Calculated properties

yttrium hafnium telluride Y2Hf3Te2 (I4/mmm), compare: mixture | RPBE against the same mixture relaxed again | energy in RPBE above the mixture of its competing phases 69 meV per atom
Al2 O7 Si2 (P2_1/c), compare: mixture | RPBE against the same mixture relaxed again | energy in RPBE above the mixture of its competing phases 72 meV per atom
MgNi2Ga (Fm-3m), compare: mixture | RPBE against the same mixture relaxed again | energy in RPBE above the mixture of its competing phases 45 meV per atom
Ta3Ru8Sn5 (P4/mmm), compare: mixture | RPBE against the same mixture relaxed again | energy in RPBE above the mixture of its competing phases 34 meV per atom
chalcopyrite-type BeSiP2, compare: mixture | RPBE against the same mixture | energy in RPBE above the mixture of its competing phases -135 meV per atom
scandium nickel germanide Sc2NiGe6 (Cmmm), compare: mixture | RPBE against the same mixture relaxed again | energy in RPBE above the mixture of its competing phases 29 meV per atom
iron cobalt arsenide FeCoAs (P-62m), compare: mixture | RPBE against the same mixture relaxed again | energy in RPBE above the mixture of its competing phases 74 meV per atom
copper niobium selenide CuNbSe2 (Pnnm), compare: mixture | RPBE against the same mixture relaxed again | energy in RPBE above the mixture of its competing phases 69 meV per atom